With r²SCAN, we obtain for the 12 non-hydroxyl O atoms (those within 4 Å of the defect) at interstitial H (charge -1; as a hydroxyl; nearest metals Ga at 2.3 Å, In at 2.4 Å, Ga at 2.4 Å, Ga at 2.6 Å and In at 3.0 Å) in InGaZnO$_4$ in the amorphous state (remark: not checked against measurements; a learned potential made the glass; metals trap two of the electrons, and in HSE06 such forms are almost never as stable as charge +1; includes a lasting rearrangement of the glass; without the cell's charged background, about 0.2 eV higher per unit of positive charge) a mean O 1s binding energy shift in the initial-state approximation, relative to the same atoms without the defect of -0.09 eV.